InGaZnO$_4$ in the amorphous state, O atom (bonded to 2 In and 1 Zn; 2.77 Å from the defect) at interstitial H (charge -1; as H on metal; nearest metals Zn at 1.7 Å, Zn at 1.7 Å, In at 2.6 Å, Ga at 3.3 Å and Zn at 3.3 Å)
functional: LAK on r2SCAN geometries
remark: such values missed their lab check; a learned potential made the glass; usually not the lowest form at this charge
¹⁷O C_Q: 4.62 MHz